DFT results

(11-20) Zr₂Mo₂C₃ surface (No. 160), 4.7 Å thick film
functional: DFT-HSE06
remark: doubtful: it includes the strain energy of another functional's geometry
surface formation energy: 2.53 J m-2

(11-20) MgCdSTe surface (No. 160), 8.6 Å thick film
functional: DFT-HSE06
E_vac − E_VBM: 6.01 eV

(100) Zr₈Au surface (No. 139), 14.3 Å thick film
functional: r2SCAN+SOC
average DOS within approximately ±0.2 eV of the Fermi level: 1.182 states/eV per atom

Sr3Al2Ge2 (Immm)
functional: DFT-PBEsol
V/N: 27.5 Å^3/atom